crystal	case	functional	remark	¹¹⁵In C_Q [MHz]	electric field gradient asymmetry parameter
a-InGaZnO4 cooled at a rate of 270 × 10¹² K/s	In atom (bonded to 6 O; 2.83 Å from the defect) at interstitial H (charge +1; as a hydroxyl; nearest metals Zn at 2.4 Å, In at 2.6 Å, Ga at 2.6 Å, In at 2.8 Å and In at 2.9 Å)	DFT-r2SCAN	such values missed their lab check, which had only other elements; a learned potential made the glass	390	0.73